Computed values

Compound  Space group  Case  Method  Remark  Result
zinc-blende GaAs  F-43m  As on Ga's site next to Te on As's site, in its lowest form at each charge  hybrid DFT (HSE06)  a charge isn't stable at this strain  hydrostatic strain-induced shift in formation energy for charge state q = 0 at ΔV/V = +1.5% -122 meV; formation energy relative to the unstrained crystal at +2% biaxial strain in the (001) plane, most stable orientation, defect charge 0 -222 meV; E_form(ε = +1%) − E_form(ε = 0), uniaxial σ ∥ [110], q = 0, lowest-energy orientation -52 meV
In-Ga-Zn oxide (amorphous, 2:3:1 metal atomic ratio)  -  O atom (bonded to 1 Ga and 2 Zn at 1.78 to 1.95 Å), quenched, defect-free, sample ID 4  HSE06 on r2SCAN geometries  such values missed their lab check; a learned potential made the glass  NQCC C_Q for ¹⁷O 5.51 MHz
gaseous Ti(MeCp)H3  -  name: trihydrido(methylcyclopentadienyl)titanium  ωB97X-D3(BJ)  -  minimum Ti–C distance between central atom and ligand 2.316 Å; center-to-ligand d_max(Ti–C) 2.324 Å; distance from central Ti to ligand H 1.708 Å; ∠H–Ti–H 110 degrees; smallest H-Ti-MeCp angle 108 degrees; largest H-Ti-MeCp angle 111 degrees
transition state 1 of OH⁻ cleaving the Si-C bond between Si(OH)3 and CH3 in an organosilicate low-k dielectric cluster model, in water  -  4 further explicit waters, etchant at 1 mol/L, associative path; at this point: Si-O forms  ωB97M-V/SMD//B3LYP-D4  -  Wiberg bond index of the Si–C bond to the leaving group 0.79; net atomic charge of the silicon centre from intrinsic atomic orbitals 1.79 e; partial charge on the leaving carbon from intrinsic atomic orbital analysis -0.92 e; Si-O Wiberg bond order (forming bond) 0.23
amorphous InGaZnO4 with 6.9 OH/nm²  -  band of the rock of CH3 bonded to Ga (the higher in wavenumber of 2 such; 2 modes per cell) at the reacting site before the step O-GaMe2* + H2O → O-GaMe(OH)* + CH4 (earlier: GaMe3 binds at O-H and loses Me as CH4), 1.2 nm² supercell  r2SCAN+rVV10  not checked against measurements; one small patch, and a learned potential made the glass  IR intensity per cell with the field normal to the surface 25 km/mol
initially bare α-Al2O3(1-102), after adsorbing 8.2 HBr per nm²  -  reaction HBr(g) → HBr(surface, split or whole), 1.22 nm² cell  r2SCAN+rVV10  not checked against measurements; a rebuilt layer, which a real surface needn't reach  integral reaction energy at this coverage, averaged from zero coverage -1.44 eV; mean energy change of the reaction on going from 6.6 nm⁻² to this coverage -0.28 eV
4H-SiC  P63mc, no. 186  (B(C) + Cl(C)) complex, 4H polytype, charge +2, on the C site with 4 Si at 1.88 to 1.90 Å and the C site with 4 Si at 1.89 Å, atom: Si with 2 C at 1.83 Å, 1 B at 1.85 Å and 1 Cl at 2.33 Å, 1.8 Å from the defect  r2SCAN ΔSCF  such values missed their lab check; the frozen core may make Si's shifts 10 to 20% too large  Si 2p core-level shift relative to the same site in the perfect crystal 0.70 eV; ΔEB(Si 2p) relative to the perfect-crystal Si site average 0.69 eV; Si 2p initial-state CLS vs. the equivalent site in defect-free bulk 0.82 eV; screening contribution to the Si 2p binding-energy shift with respect to the corresponding site in the pristine crystal -0.12 eV
Co  P63/mmc, no. 194  [1-210]-oriented step edge, as found on vicinal surfaces inclined toward (10-10), on the (10-11) face, monolayer-high step on the unreconstructed (30-32) vicinal surface, 12.5 Å wide terraces with closely spaced top two planes, PBEsol minimum-energy edge termination with 8-fold coordinated Co as its least coordinated atom  DFT-PBEsol  -  E_step(unrelaxed) − E_step(relaxed) per step period 25 meV; additional missing neighbours per period along the step compared with the terraces (within 2.92 Å) 0.56; unit cell length along the step edge 2.45 Å; ledge height 1.87 Å
the reaction HCOOH* → HCOO* + H* on Rh(111) precovered with 3.0 CH2CHCH2 per nm²  -  1.01 nm² cell  rev-vdW-DF2  this method missed its lab check on clean surfaces' barriers  ETS − EIS, with the adsorbed reactant as initial state 0.18 eV; reverse activation barrier from the separately adsorbed products 0.98 eV; transition-state destabilization relative to the clean surface, both energies referenced to the gas (positive = less stable) -0.10 eV
otherwise H-passivated Si(001)-2×1 surface with rebonded SB steps  -  reaction GeCl4(g) → GeCl3* + Cl* (dissociative adsorption) at the two atoms of the upper terrace's last dimer (bare Si and bare Si), surface cell area 4.73 nm²  transition-state theory on r2SCAN+rVV10  this method missed its lab check on barriers  log10 of the reaction rate per free site in s⁻¹ from the gas at 1 Torr and 400 °C 2.3; log10 of the reaction rate per free site in s⁻¹ from the gas at 1 Torr and 600 °C 2.2; log10 of the reaction rate per free site in s⁻¹ from the gas at 1 Torr and 800 °C 2.2; log10 of the reaction rate per free site in s⁻¹ from the gas at 1 Torr and 1000 °C 2.2; log10 of the surface reaction rate constant in s⁻¹, starting from the adsorbed state, at 400 °C 10.8; log10 of the surface reaction rate constant in s⁻¹, starting from the adsorbed state, at 600 °C 11.1
WC  P-6m2, no. 187  WC-type, [0001] tension under a constant hydrostatic tensile stress of 2 GPa, other stress components relaxed, stress and strain relative to the hydrostatic state  DFT (r2SCAN)  -  enthalpy change ΔH at a tensile strain of 1% 3.0 meV atom⁻¹; enthalpy change ΔH at a tensile strain of 2.5% 18.1 meV atom⁻¹; enthalpy change ΔH at a tensile strain of 5% 68.9 meV atom⁻¹; enthalpy change ΔH at a tensile strain of 7.5% 147.5 meV atom⁻¹; enthalpy change ΔH at a tensile strain of 10% 249.5 meV atom⁻¹
AlN(0001) with 0.75 ML NH2 and 0.25 ML NH3 on the top-layer Al atoms  -  band of the wag of NH2 bonded to Al (mixed with the torsion of NH2 bonded to Al; the 3rd highest in wavenumber of 4 such; 3 modes per cell), 1.0 nm² supercell  DFT-PBEsol  not checked against measurements; the slab has an unscreened polarization field; rough, from few k-points  IIR per cell (in-plane, x + y) 40 km/mol
cassiterite (SnO2)  -  Hg(Sn) defect, charge -1, spin 1/2, about C2h symmetry, nucleus: Sn with 6 O at 2.05 to 2.07 Å, 6.73 Å from the atom with the most spin, mean of 2 alike  r2SCAN on HSE06 geometries  -  N↑ − N↓ in the atom's Voronoi cell 0.002 electrons
H3PO4-promoted Si–N bond cleavage by H2O in aqueous solution at a SiH-NH corner of the silicon nitride model cage Si4(NH)6 (H on the other corners)  -  with 3 extra explicit water molecules and 1 M etchant, via an associative route  ωB97M-V/SMD//B3LYP-D4  this method missed its lab check; no saddle was found, so a constrained structure stands in for it  relative Gibbs energy of TS1 (Si-O formation, 25 °C, separated reactants taken as zero) 8.6 kJ mol⁻¹
reaction 2 ZrCp2Cl2(g) + 6 H2(g) + 2 SiH4(g) → ZrSi2(s) + ZrCl4(g) + 10 C2H4(g)  -  -  r2SCAN+rVV10//rev-vdW-DF2  this method missed its lab check, putting depositions too far uphill  reaction energy without zero-point or thermal corrections 2.68 eV; Gibbs reaction energy at 200 °C, all gases at 1 bar each 1.70 eV; Gibbs reaction energy at 300 °C, all gases at 1 bar each 1.26 eV; Gibbs reaction energy at 400 °C, all gases at 1 bar each 0.85 eV
parallel-plate capacitor of wurtzite-type Al0.67Sc0.33N(0001) with both Mo(110) plates grounded  -  8 cation planes thick, ordered alloy with zigzag chains of the rarer cation, bcc Mo strained to fit the film, abrupt single-domain model, with W in place of the metal of the electrode's first plane at its top interface, polarized toward the top interface, planes counted from the interface that the polarization points away from  r2SCAN+rVV10  not checked against measurements  plane-resolved DOS at E = EF in cation plane no. 7 0.0090 per eV per cation; plane-resolved DOS at E = EF in cation plane no. 8 0.040 per eV per cation
non-crystalline In-Ga oxide of metal composition In:Ga = 1:5  -  Ga atom (bonded to 4 O; 2.88 Å from the defect) at an O vacancy holding two H (charge +2; as one H on metal and a hydroxyl; the missing O was bonded to 3 Ga; nearest metals Ga at 1.9 Å, Ga at 2.2 Å, Ga at 2.3 Å, In at 3.5 Å and Ga at 3.7 Å)  LAK on r2SCAN geometries  such values missed their lab check; a learned potential made the glass  C_Q(⁷¹Ga) -15.3 MHz
ferroelectric Pca2_1 Hf0.5Zr0.5O2(001) film sandwiched between V-terminated VN(111) electrodes under short-circuit conditions  -  8 cation planes thick, ordered alloy, rock-salt VN strained to fit the film, abrupt single-domain model, polarization counted from cubic fluorite, polarized from bottom to top, with one O moved from the film's outermost layer into the electrode at the top interface, one per 79 Å², neutral cell  r2SCAN+rVV10  not checked against measurements; an electrode reconstructed; the vacancy moved or changed its form; the defect may be spread over several sites  shortest vacancy–Zr distance after geometry optimization 1.71 Å; shortest vacancy–V distance after geometry optimization 2.06 Å; shortest vacancy–O distance after geometry optimization 2.38 Å; shortest vacancy–N distance after geometry optimization 0.79 Å; shortest vacancy–Hf distance after geometry optimization 2.04 Å; equilibrium distance from the moved O to the nearest V 2.00 Å
the reaction TaNI3* → TaI3* + N* on N-terminated ε-TaN(10-11)  -  -  rev-vdW-DF2  this method puts whole depositions too far uphill  ΔEr (each adsorbed species calculated separately) 0.57 eV
monolayer of MoS2, then modified (S replaced by 2 O: 5.7 per nm²)  -  recoil ejection of SO2 from the surface, centre-of-mass kick of 1.678 eV on SO2 along the outward normal, anchored by 2 S-O bonds, S 0.71 Å under the highest atom, 1.40 nm² cell, 0 K, one trajectory, fragment defined as the kicked atoms plus attached ligands, excluding any that came off  r2SCAN molecular dynamics  may be off, as the trajectory didn't conserve energy well  maximum restoring force on the departing fragment 4.37 eV/Å; height gained by the departing fragment at the maximum pull-back force 0.28 Å
clean Ir(111) surface  -  Cl atom (in a molecule with no bond to the surface; bonded to Si; one of 6 alike) of intact adsorbed Si2Cl6, coverage 0.98 × 10¹⁴ cm⁻²  PBEsol ΔSCF on r2SCAN+rVV10 geometries  not checked against measurements; at best metastable, as a reacted form is lower  ΔBE(Cl 2p3/2) vs. Cl bonded to Si in Si2Cl6(g) (adsorbate-free surface work function Φ added) -1.10 eV
non-crystalline In-Zn oxide of metal composition In:Zn = 5:1  -  O vacancy with one H 3.6 Å away (charge 0; as H on metal; the missing O was bonded to 4 In; the metals nearest to the vacant site are In at 2.0 Å, In at 2.2 Å, In at 2.4 Å, In at 2.5 Å and In at 3.5 Å)  DFT (r2SCAN)  not checked against measurements; a learned potential made the glass; it may ionize in a larger cell; this form is never the stable one in HSE06  standard deviation of the full EPR spectrum due to In, Ga and H hyperfine splittings 168.8 mT; standard deviation of the full EPR spectrum due to In, Ga and H hyperfine splittings excluding the largest-contributing nucleus 91.3 mT; spin-density participation ratio normalised to a cell of about 170 atoms 0.125
C  Fd-3m, no. 227  Cd(C) defect, charge -1, spin 1/2, about C3v symmetry, nucleus: C with 3 C at 1.49 Å and 1 Cd at 1.94 Å, with the most spin  r2SCAN on HSE06 geometries  in a test radical the isotropic part was over 25% off the all-electron value  isotropic ¹³C hyperfine coupling constant 94.7 MHz; axial component b of the carbon-13 hyperfine tensor (A∥ = a + 2b) 56.1 MHz
gas-phase ligand-exchange reaction SiH3OCH3 + AlH3 → SiH4 + AlH2(CH3O)  -  -  transition-state theory with Eckart tunneling on ωB97M-V//ωB97X-D3(BJ)  not checked against measurements; overstated, as the saddle lies below the reactants  log10 of the reaction efficiency k/k_coll at 100 °C in the high-pressure limit 0.0; log10 of the reaction efficiency k/k_coll at 200 °C in the high-pressure limit -0.3; log10 of the reaction efficiency k/k_coll at 300 °C in the high-pressure limit -0.8; log10 of the reaction efficiency k/k_coll at 400 °C in the high-pressure limit -1.3
fluorinated β-Ga2O3(010), with 11.6 F per nm²  -  ligand transfer F* + Al(CH3)3 → CH3* + AlF(CH3)2, which hands CH3 to a top Ga atom (originally bonded to 3 F and 2 O), 1.37 nm² cell  rev-vdW-DF2//r2SCAN+rVV10  not checked against measurements; the surface is metastable, as it has a lower form  energy of the deepest well located, relative to the separated reactants -3.26 eV; E(separated products) − E(most strongly bound state found) 1.91 eV
AlMo3  Pm-3n, no. 223  bound He–vacancy pair, with the vacancy on the Al site,  r2SCAN+rVV10 on rescaled r2SCAN geometries  not checked against measurements  log10 of the vacancy concentration per host atom required to trap 50% of the He at 100 °C -37.3; log10 of the vacancy concentration per host atom required to trap 50% of the He at 400 °C -20.8; log10 of the vacancy concentration per host atom required to trap 50% of the He at 800 °C -13.1
6-atom Pt cluster on the bare NiAl(110) surface  -  most stable 3D or vertical isomer  r2SCAN+rVV10  -  smallest Pt-Pt separation within the cluster 2.66 Å; d_min to surface Al 2.35 Å; net Bader charge of the cluster -5.24 e; μ_spin(cluster), Hirshfeld 0.0 μ_B; E_adh, frozen free-cluster reference (positive = bound) 16.89 eV
anatase-phase TiO2 in which 1 Dy and 1 Ta replace Ti atoms in a cell of 16 formula units  -  energetically preferred among sampled configurations, mechanically free, P1 structure, axes a ≤ b of the anatase parent cell  r2SCAN+rVV10  not checked against measurements  a 3.806 Å; b 3.808 Å; lattice parameter c 9.718 Å; Vf.u. 35.21 Å³; max(abs(α − 90°), abs(β − 90°), abs(γ − 90°)) 0.4 degrees
hexagonal La2O3  -  (F(O) + V(O)) complex, most stable geometry for each charge state  DFT (r2SCAN)  the spin is unsure; the supercell may bias an open shell's anisotropy; not checked against measurements  lowest principal value of the elastic dipole tensor for q = -3, EF = E_VBM (positive = expansive) 2.6 eV; intermediate principal component of the defect elastic dipole in charge state -3, Fermi energy at the valence-band maximum, positive for a defect that expands the host 16.3 eV; P1 in the -3 charge state for EF = Ev (elastic dipole principal values ordered P1 ≥ P2 ≥ P3, positive for dilatation of the crystal) 18.6 eV
free-standing slab model of the anatase (I41/amd) TiO2 (100) surface containing 8 cation layers  -  2×1 slab, both faces treated alike, 2 × (2 N substituting 3 O) per face, per 72 Å² cell  r2SCAN+rVV10  not checked against measurements; the k-mesh can miss a band edge  two-surface average ionization energy (IE) 6.13 eV; E_vac − E_CBM averaged over both faces 3.99 eV; computed band gap (counting any surface states) 2.1 eV
freestanding HfO2 membrane with (-111) faces and 5 cation layers, derived from the monoclinic P21/c polymorph  -  H2O uptake: 6 per 44 Å² per face  r2SCAN+rVV10  not checked against measurements; some molecules are loosely bound and turn easily; sensitive to the arrangement of H; the k-mesh can miss a band edge  electron affinity from the bulk CBM, averaged over both surfaces 1.00 eV
CH4 adsorbed on Si-terminated IrSi(011) (axes b < a < c) precovered with 8.9 CH3 per nm²  -  1.57 nm² surface supercell  optB88-vdW//rev-vdW-DF2  the same calculation in rev-vdW-DF2 missed its lab check on clean surfaces; the layer rearranges into a lower form than its reference  E_ads (negative if bound) -0.18 eV; change in adsorption energy relative to the clean surface (positive = weaker binding) 0.01 eV